First-principles data

When the Σ9 (110) twist grain boundary in fcc Rh is calculated with RPBE (remark: not checked against measurements; the cut leaves faces that lie above the crystal's plain ones), the work of separation per unit area is 3.06 J/m².
We ran harmonic transition-state theory on rev-vdW-DF2 on the reaction CH2CCHCCH* → CH2CCHC* + CH* on Ni/Si-terminated NiSi(111) (remark: this method missed its lab check on barriers; the saddle has no imaginary mode on a rigid slab; a much lower path may exist) and found that its log₁₀ of the forward rate constant kf (s⁻¹) at 200 °C is -8.4, its log₁₀ of the forward rate constant kf (s⁻¹) at 300 °C is -4.8, its log₁₀ of the forward rate constant kf (s⁻¹) at 400 °C is -2.2, its log10 kb (s⁻¹ per site, unit coverages) at 300 °C is -0.5 and its log10 of the reactive uptake coefficient per gas-surface collision at T = 300 °C is 0.0.
We ran PBEsol ΔSCF on r²SCAN+rVV10 geometries on a surface Hf atom (bonded to 6 O; 1.1 Å below the surface's top heavy atom; one of 4 alike) of bare m-HfO2(001) surface (remark: its lab check passed, but had no case like this; the surface is metastable, as it has a lower form; less sure for a transition metal in a compound) and found that its Hf 4f7/2 CLS relative to the substrate component is -0.12 eV.
When the Cl interstitial in c-BN (chemical potentials referenced to the elemental phases) is calculated with r²SCAN with HSE06 band edges (remark: a lower state may be missing; not checked against measurements), the midgap formation energy is 18.36 eV and the lowest-formation-energy charge state at midgap is 1 e.
We ran DFT (LDA) on polar o-HfO2 co-doped on the cation sublattice with Lu (3.12%) and Nb (3.12%) (at zero stress, single quasirandom Hf30LuNbO64 supercell without domain walls, tensor axes: 1 long axis, 3 along P (P = 0 in fluorite)) (remark: not checked against measurements) and found that its C44 is 95 GPa, its C55 is 101 GPa and its C66 is 143 GPa.
When the reaction Ru(tmm)(CO)3 → Ru(tmm)(CO)2* + CO* (Ru(tmm)(CO)3 = tricarbonyl(trimethylenemethane)ruthenium) at a full inhibitor layer of 1,3-dimethylimidazol-2-ylidene (bound by IMe → C5H7N2* + ½ H2; 3.8 per nm²) on bare Ru(0001) surface (1.57 nm² of surface per supercell) is calculated with optB88-vdW//r²SCAN+rVV10 (remark: not checked against measurements; from a constrained structure, not a true saddle), the ΔETS (vs. separated reactants) is 3.77 eV, the barrier height measured from the adsorbed state is 4.41 eV and the ΔETS, inhibited minus uninhibited surface, each at its best site is 6.91 eV.
We ran optB88-vdW//rev-vdW-DF2 on the reaction HMe-amd* → Me-amd* + H* on Cu(111) (HMe-amd: N,N'-dimethylacetamidine, Me-amd: N,N'-dimethylacetamidinate) (remark: the same calculation in rev-vdW-DF2 missed its lab check) and found that its Ea from the adsorbed reactant is 0.88 eV and its apparent activation energy relative to the gas-phase reactant is -0.21 eV.
We ran r²SCAN+rVV10 on one triplet O2 molecule in densified glassy SiO2 (static, min.-energy site, 1 cell, d(center–nearest atom) = 2.47 Å in pristine glass, min. contact d(O···O) = 2.65 Å) (remark: the glass is a bond-switching model; the search can miss sites where the gas takes an electron or reacts) and found that its rigid-host harmonic ω_max of the guest is 1630 cm⁻¹, its harmonic wavenumber ν̃ of the 2nd highest guest mode in a rigid glass matrix is 220 cm⁻¹, its rigid-host harmonic frequency ω of guest mode 3 (in descending order of frequency) is 190 cm⁻¹, its harmonic wavenumber ν̃ of the 4th highest guest mode in a rigid glass matrix is 140 cm⁻¹, its harmonic wavenumber ν̃ of the 5th highest guest mode in a rigid glass matrix is 90 cm⁻¹ and its harmonic wavenumber ν̃ of the 6th highest guest mode in a rigid glass matrix is 50 cm⁻¹.
When an O atom (bonded to 2 Ga and 1 Zn; 3.47 Å from the defect) at interstitial H (charge -1; as H on metal; nearest metals Zn at 1.7 Å, Ga at 1.7 Å, Ga at 3.1 Å, In at 3.4 Å and In at 3.4 Å) in glassy InGaZnO4 is calculated with HSE06 on r²SCAN geometries (remark: such values missed their lab check; a learned potential made the glass; usually not the lowest form at this charge; includes a lasting rearrangement of the glass), the ¹⁷O NMR quadrupolar coupling parameter C_Q is 4.96 MHz.
When TiO2 (rutile phase, 8-f.u. supercell, 7 Ti replaced with Sn) (one quasi-random cell, stress-free, space group Immm, the ideal rutile cell's axes a ≤ b) is calculated with PBEsol on r²SCAN+rVV10 geometries (remark: not checked against measurements), the ⟨Z*aa⟩ of O is -2.19 e, the mean Born charge of oxygen in the b direction is -2.19 e and the mean Born effective charge Z*cc of O is -2.45 e.
We ran r²SCAN+rVV10 on a homoepitaxial Mo adatom at a close-packed step of Mo(110), Ta solute atoms sitting in every other site of the step edge (remark: this method missed its lab check on barriers; the slab's magnetism may be an artefact; the added element's arrangement is assumed) and found that its upper-terrace surface diffusion activation energy, hop mechanism is 0.717 eV, its energy barrier for hops parallel to the step, at its lower edge is 0.691 eV, its barrier for adatom descent by rolling over the step edge, from the upper-edge site is 2.145 eV, its Schwoebel barrier for hopping over the step edge (descent saddle less terrace saddle) is 1.691 eV, its downhill exchange barrier at the step, from the upper edge is 0.792 eV and its Ehrlich–Schwöbel barrier via atomic exchange (saddle-point energy at the step minus that on the terrace) is 0.337 eV.
When a substitutional Au impurity at the Si site in beta-Si3N4 is calculated with hybrid DFT (HSE06) (remark: spin-orbit coupling matters here, and is left out; less sure for a partly filled d or f shell; the host's gap may be too narrow), the donor level (1+/0) above Ev is 0.37 eV, the donor level (1+/0) below Ec is 5.39 eV, the acceptor level (0/1−) above Ev is 1.25 eV, the acceptor level (0/1−) below Ec is 4.52 eV, the double acceptor level (1−/2−) above Ev is 2.37 eV and the double acceptor level (1−/2−) below Ec is 3.39 eV.
When substitutional Rh on the Mo site in freestanding 2H-MoSe2 monolayer is calculated with r²SCAN+rVV10 (remark: such values missed their lab check), the acceptor level (0/1−) above Ev is 1.37 eV, the acceptor level (0/1−) below Ec is 0.20 eV, the CTL (0/-1) w.r.t. vacuum is -4.21 eV, the double acceptor level (1−/2−) above Ev is 2.09 eV, the double acceptor level (1−/2−) below Ec is -0.52 eV and the CTL (-1/-2) w.r.t. vacuum is -3.49 eV.
We ran r²SCAN ΔSCF on r²SCAN+rVV10 geometries on a C atom (in C2H5; bonded to 2 H and C, and to Si of the surface) of reacted GaEt3 (split into C4H10ClGa (with Cl from the slab, with no bond to the surface) and C2H5 (on Si)) on Si(100)-(2×1), with one Cl on each dimer atom (coverage 0.85 per nm²) (remark: its lab check passed, but had no case like this; other products may be lower) and found that its EB(C 1s) (adsorbate-free surface E_vac = 0, calibrated to one experimental line) is 289.18 eV.
We ran hybrid DFT (HSE06) on the C interstitial in CdI2-type HfS2 and found that its nearest-neighbor C-S distance (charge state +4) is 1.70 Å, its nearest-neighbor C-S distance (charge state +3) is 1.73 Å, its nearest-neighbor C-S distance (charge state 0) is 1.61 Å, its nearest-neighbor C-S distance (charge state -1) is 1.66 Å and its nearest-neighbor C-S distance (charge state -2) is 1.69 Å.
When one Cr atom on free-standing monolayer 1H-WSe2 with a vacancy of one W and three of its Se neighbours (cut from the upper face) is calculated with RPBE on r²SCAN+rVV10 geometries (remark: not checked against measurements; leaving the opening costs more), the ΔE‡ for downward passage through the sheet, relative to the landing site on the upper face is 0.17 eV and the out-of-plane diffusion barrier across the sheet from the bottom side, from the landing site is 0.00 eV.
When a (01-16) slab of Ti in #194 (off-cut from (0001), not reconstructed) is calculated with LDA on rescaled PBEsol geometries (remark: not checked against measurements), the electron work function is 4.1 eV. Experimentally, Ti (hcp, P63/mmc) has a work function of 4.33 eV.
We ran r²SCAN-D4//ωB97X-D3(BJ) on the gas-phase ion-pair formation e⁻ + Cu(dmap) → Cu⁻ + dmap⁺ (rearranged) + e⁻ (dmap: 1-dimethylamino-2-propoxo) (remark: not checked against measurements) and found that its reaction threshold energy from thermochemistry at 0 K is 6.80 eV.
When a substitutional Ir impurity at the Al site in corundum (Al2O3) (charge-state-specific ground-state geometry) is calculated with DFT (r2SCAN) (remark: the supercell may bias an open shell's anisotropy; not checked against measurements), the algebraically smallest eigenvalue of Pij, the elastic dipole tensor, in the +2 charge state with EF at the valence-band edge (positive if the crystal expands) is 6.1 eV, the middle of the three eigenvalues of the elastic dipole P, charge state q = +2, Fermi level pinned at the VBM, P > 0 for expansion is 9.3 eV and the largest elastic dipole eigenvalue at charge +2, Fermi energy at the valence-band maximum (positive if the lattice expands) is 23.8 eV.
When a surface C atom (bonded to 5 Ti; level with the surface's top heavy atom; one of 13 alike) of clean TiC(100) slab is calculated with r²SCAN ΔSCF on r²SCAN+rVV10 geometries (remark: its lab check passed, but had no case like this), the C 1s BE (vs. EF, one-point calibration to experiment) is 281.37 eV, the C 1s CLS relative to the substrate component is -0.20 eV, the C 1s core-level shift excluding final-state screening, relative to the same line of the substrate is -0.06 eV and the C 1s core-level shift from the substrate line (final-state part only) is -0.14 eV.
When a surface Zn atom (bonded to 3 O, and to N of the adsorbate; level with the adsorbate-free surface's top heavy atom; Zn-O 1.94 to 2.06 Å, Zn-adsorbate N 2.03 Å) beside the adsorbed product of the step Hf(NMe2)4 → Hf(NMe2)3* + NMe2* on unfunctionalized (10-10) face of ZnO in the wurtzite structure (θ = 0.75 nm⁻²) is calculated with PBEsol ΔSCF on r²SCAN+rVV10 geometries (remark: its lab check passed, but had no case like this; the product may have lower forms), the Zn 2p3/2 CLS relative to the substrate component is 0.46 eV.
When one Ni atom on free-standing pristine monolayer 1H-TaS2 (at the transition state for passing through) is calculated with rev-vdW-DF2, the energy required to deform the sheet is 2.38 eV.
When hexagonal wurtzite Al0.75Sc0.25N with a cation-site Hf fraction of 8.33% and an anion-site C fraction of 8.33% (fully relaxed, one Al32Sc12Hf4C4N44 SQS, uniform switching through the layered hexagonal (P6_3/mmc) structure) is calculated with r²SCAN+rVV10 (remark: not checked against measurements), the polarization reversal barrier is 97.7 meV per formula unit, the end-point energy difference of the switching path (final minus initial) at fixed dopant arrangement is 19.8 meV per formula unit and the switched charge density along c divided by two (Ps) is 102.7 μC cm⁻².
We ran DD-PBE0 on interstitial H in amorphous In-Ga-O with an In/Ga atomic ratio of 1/2 (model 2 (180 atoms/cell)) (remark: a learned potential made the glass; not checked against measurements) and found that its E_CBM − ε(+1/-1) for the lowest-energy site at each q (hydride only at q = -1) is -0.34 eV and its depth of the thermodynamic transition level ε(+1/-1) below the CBM, using the most stable site for each charge is 0.11 eV.
We ran r²SCAN+rVV10 on the reaction Hacac → acac* + H* (by O-H scission; Hacac = acetylacetone (enol)) on wurtzite CoO(0001) with 5.7 bridging OH per nm² (a model of native cobalt oxide) (1.40 nm² of surface per supercell) (remark: not checked against measurements) and found that its ΔEr for forming the adsorbed products from the non-interacting reactants is -1.81 eV.
We ran hybrid DFT (HSE06) on a substitutional W impurity at the Al site in w-AlN (charge-state-specific ground-state geometry) (remark: not checked against measurements) and found that its relaxation volume in charge state +1 with the Fermi level at the valence band maximum is 5.2 Å3, its relaxation volume in charge state +1 with the Fermi level at the conduction band minimum is 12.2 Å3, its gradient of formation energy against tensile biaxial strain, (001) plane, charge +1, p-type limit (EF at VBM) is -90 meV/% and its strain derivative of the defect formation energy under uniaxial tension along [100], charge state +1, Fermi level at the VBM is -32 meV/%.
When a freestanding (100)-oriented antipolar Pbca Hf0.5Zr0.5O2 thin film with a thickness of 6 cation layers (10.0 × 5.2 × 5.1 Å cell setting, Hf/Zr ordered in alternate layers, substitutional NH on 2 O site(s) per 27 Å² of each surface) is calculated with r²SCAN on r²SCAN+rVV10 geometries (remark: not checked against measurements; sensitive to the arrangement of H), the abs. face-to-face vacuum-level offset is 0.00 eV.
We ran r²SCAN+rVV10 on tricarbonyl(1,3-cyclohexadiene)ruthenium adsorbed on bare monoclinic WO3(001) (adsorbed without dissociation, 0.92/nm²) (remark: not checked against measurements) and found that its Ead (negative values indicate attraction to the surface) is -1.00 eV.
When zinc blende Al0.75Sc0.25N doped with 2.08% Y on the cation sites (stress-free, Al35Sc12YN48 SQS supercell, one configuration) is calculated with r²SCAN+rVV10 (remark: not checked against measurements), the a-axis lattice parameter is 4.508 Å.
When gaseous WH2⁻ (sextet, anion of: tungsten dihydride) is calculated with PBE0-D3(BJ)//ωB97X-D3(BJ), the quartet-state electronic energy with respect to the sextet state is 0.32 eV.
We ran RPBE ΔSCF on r²SCAN+rVV10 geometries on an N atom (bonded to 2 N, and to Ni of the surface) of intact adsorbed benzotriazole on bare NiAl(110) (coverage 1.08 per nm²) (remark: its lab check passed, but had no case like this) and found that its N 1s BE (vs. EF, one-point calibration to experiment) is 400.19 eV.
We ran dielectric-dependent range-separated hybrid r²SCAN on an Pd atom at an interstitial site inside a suspended 2H-MoS2 monolayer (remark: the same atoms are lower as another defect; such values missed their lab check) and found that its double donor level (2+/1+) above Ev is 0.18 eV, its double donor level (2+/1+) below Ec is 2.57 eV, its CTL (+2/+1) w.r.t. vacuum is -6.47 eV, its donor level (1+/0) above Ev is 1.12 eV, its donor level (1+/0) below Ec is 1.64 eV and its CTL (+1/0) w.r.t. vacuum is -5.54 eV.